SrRu2O8 (space group #148) by r2SCAN -> reflectance difference between polarizations at 633 nm 1 points, ⟨ε_2^inter⟩ (λ = 800–2500 nm) 0.3, volume-normalized absorption cross-section of a small spherical particle in water, averaged over λ = 700–1350 nm 0.047 μm² per μm³, volume-normalized absorption cross-section of a small spherical particle in water, averaged over λ = 400–700 nm 2.9 μm² per μm³
Ag6In (space group #148), (11-20) surface by r2SCAN -> surface energy 0.86 J m-2
HfZr4C4 (space group #12), (001) surface by r2SCAN -> workfunction 3.10 eV
Cu2InGaS4 (space group #82), (102) surface by r2SCAN -> surface energy 0.59 J m-2
HoPtGa (space group #62) by r2SCAN -> v_F 5.15 10⁵ m/s
MoSeS (space group R3m) by r²SCAN+D4 -> density ρ 5.85 g/cm³, decomposition energy (negative if stable) 4 meV per atom
Sr3MoO6 (space group R-3) by r2SCAN -> electron effective mass 1.88 m_0
Ca2VO4 (space group #227) by HSE06 -> birefringence Δn (λ = 193 nm, HSE06 bands) 0.345, n(193 nm, HSE06) 2.26
Ba2Cd6Sn3 (space group #189), (10-10) surface by r2SCAN -> workfunction 3.02 eV
Y3Ni6Ga2 (space group Im-3m) by r2SCAN -> formation energy -0.52 eV atom⁻¹
Mg2ZnS3 (space group Cmc21) by r²SCAN+rVV10 -> magnetic moment per atom 0.00 μB/atom
Mg2HgZn2Se5 (space group #119), (001) surface by r2SCAN -> surface energy 0.23 J m-2